Simulation summary

LaScTiRuO6 in R3 / OFR2 (remark: doubtful: it includes the strain energy of another functional's geometry) / enthalpy of mixing ΔH_mix from the R3 end members LaScTi2O6 and LaScRu2O6: -115.8 meV/atom